At the DFT-r2SCAN level, tetragonal Ge<sub>2</sub>LaPdSi (I4mm, No. 107) (biaxially strained by -2% in the (100) plane) shows a lowest optical phonon at the zone centre (negative if imaginary) of 93.30 cm⁻¹. According to DFT-r2SCAN, SrB2PtO6 (R-3) (+3% biaxial strain in the (11-20) plane, other dimensions held) has a lowest optical phonon at the zone centre (negative if imaginary) of 101.2 cm⁻¹, a mean electronic relative permittivity of 4.150 and a long-wavelength refractive index (mean over directions) of 2.037. According to BEEF-vdW, trigonal Pt<sub>2</sub>Ru (P-3m1, No. 164) has a lowest optical phonon at the zone centre (negative if imaginary) of 72.69 cm⁻¹. At the rVV10 level, monoclinic AuI (C2/m, No. 12) shows a lowest optical phonon at the zone centre (negative if imaginary) of 33.37 cm⁻¹. At the DFT-PBEsol level, tetragonal C<sub>4</sub>NbTa<sub>5</sub> (P4/m, No. 83) (at a pressure of 3 GPa) shows a lowest optical phonon at the zone centre (negative if imaginary) of 93.15 cm⁻¹. According to MACE-MPA-0 (machine-learned potential), tetragonal Mn<sub>3</sub>Nb<sub>2</sub>V (P4/mmm, No. 123) (biaxially strained by +3% in the (110) plane) has a lowest optical phonon at the zone centre (negative if imaginary) of 75.72 cm⁻¹. According to r2SCAN+D3(BJ), monoclinic K<sub>2</sub>LaO<sub>4</sub>Y (P2/m, No. 10) has a lowest optical phonon at the zone centre (negative if imaginary) of 87.21 cm⁻¹, a mean electronic relative permittivity of 3.425 and a long-wavelength refractive index (mean over directions) of 1.851. At the PET-MAD-S 1.6 (machine-learned potential) level, cubic Br<sub>6</sub>CdCs<sub>2</sub>Mg (Fm-3m, No. 225) shows a lowest optical phonon at the zone centre (negative if imaginary) of -27.10 cm⁻¹.